Computed values

rev-vdW-DF2 run on loss of one H atom from adsorbed CH3NH2 to the Ru(0001) surface, leaving CH3NH* and H* (remark: this method missed its lab check) finished: activation barrier from the adsorbed reactant = 1.19 eV, energy of the transition state relative to the gas-phase reactant = -0.19 eV
rev-vdW-DF2 run on MoCl4(ads) → MoCl3(ads) + Cl(ads) on Mo(110) at a H precoverage of 10.7 nm⁻², supercell area of 1.12 nm² (remark: this method missed its lab check on clean surfaces' barriers; it may split as it lands) finished: activation barrier from the adsorbed reactant = 0.24 eV